Sn4SOSeTe (Pm) | rVV10 | average distance from the Sn site to its first coordination shell 2.680 Å
Sn4SSeTe2 (Pm) | r2SCAN | average distance from the Sn site to its first coordination shell 3.109 Å
PdNi3Sn4 (Pm) | PBEsol | average distance from the Sn site to its first coordination shell 2.703 Å
GeSn2C3 (C2/m) | PBEsol | average distance from the Sn site to its first coordination shell 2.393 Å